Simulation summary

Formula	Space group	Functional	Remark	Calculated absorption onset relative to the band gap [eV]	Absorption threshold for vertical transitions at α = 10 μm⁻¹ [eV]	Optical absorption coefficient for vertical transitions at a wavelength of 589 nm [per μm]	Ideal PCE at 0.5 μm absorber thickness (direct transitions only) [%]
Sr5As3H	P63/mcm	r²SCAN+rVV10 shifted to the HSE06 gap	-	0.53	2.51	2.3	20.0
NaCuPd2F8	P-1	r²SCAN shifted to the HSE06 gap	-	0.03	1.02	13	30.2
Ag2HgSeBr2	Cmc21	r²SCAN+rVV10 shifted to the HSE06 gap	-	0.39	3.28	0.00	9.7
RbPuCl5	C2/c	r²SCAN+rVV10 shifted to the HSE06 gap	-	0.16	4.01	0.00	8.4
CuScTe2	R3m	r²SCAN+rVV10 shifted to the HSE06 gap	-	0.83	1.69	24	10.5
ordered LiTa0.5Nb0.5OsSi	P-4m2	r²SCAN shifted to the HSE06 gap	-	1.38	2.23	0.00	4.8
ZnIrF6	P-31c	r²SCAN shifted to the HSE06 gap	-	1.07	3.26	0.00	3.3
Tl2PrPmS4	P2/m	r²SCAN+rVV10 shifted to the HSE06 gap	4f levels left out	0.87	3.81	0.00	3.4